Computed values

compound & symmetry & case & method & remark & total spin moment ms of the cell [Bohr magnetons] & maximum spin magnetic moment on a single atom [Bohr magnetons] \\
\hline
Ga4PAs3 & P-4m2 & neutral P vacancy, 32-atom cell & HSE06 & doubtful & 0.000 & 0.000 \\
Ti3Ni4Si4 & C2/m & Mn substituting for Ti (6-fold site), 1 in 9 & r²SCAN & doubtful: the moment doesn't fit the electron count, so bands are partly filled on this k-mesh & 3.352 & 3.710 \\
Mg2PdO4 & Imma & neutral Mg vacancy (VMg) (4-fold site), 56-atom simulation cell & r²SCAN & - & 1.97 & 0.556 \\
stannite Cu2CdSiTe4 & - & Cu-site Se (SeCu), 1 of 8 replaced & r²SCAN & - & 1 & 0.270 \\